Simulation summary

[PBE0@PBE] In4Ga2Se3S3, sheet: ionization potential = 6.89 eV
[DFT-PBE] TiSiC2 in P3m1, (11-20) surface plane, 8.1 Å thick film: ionization potential = 4.30 eV
[DFT-PBE] IrSbTe in Pca21, (100) surface, 6.4 Å film: ionization potential = 4.81 eV
[HSEsol] HgZnSeTe in R3m, (11-20) surface plane, 8.6 Å thick film: ionization potential = 5.92 eV
[DFT-HSE06] tetragonal Cu2S, (001) surface plane, 13.0 Å thick film: ionization potential = 5.26 eV
[PBEsol+D3] In2Al2PAs3 in Cm, (010) surface plane, 8.2 Å thick film: ionization potential = 5.17 eV
[DFT-PBE] ordered Sb2Se0.5S2.5, 2D form: ionization potential = 5.84 eV
[PBE+D3(BJ)] LiBiCl4 in C2/m, sheet, 2 layers: ionization potential = 7.45 eV
[DFT-PBE] SnGeSi in C2/m, (001) surface plane, film thickness: 10.6 Å, termination: H: ionization potential = 4.55 eV
[HSE06@PBE] Al3As2Sb in P3m1, (11-20) surface plane, 8.3 Å thick film: ionization potential = 5.44 eV
[HSE06@PBE] ordered Rb0.5Na0.5F in P4/mmm, (110) surface plane, 10.6 Å thick film: ionization potential = 7.20 eV
[DFT-PBE] ordered In0.5Ga0.5Sb in P3m1, (11-20) surface plane, 8.9 Å thick film: ionization potential = 4.63 eV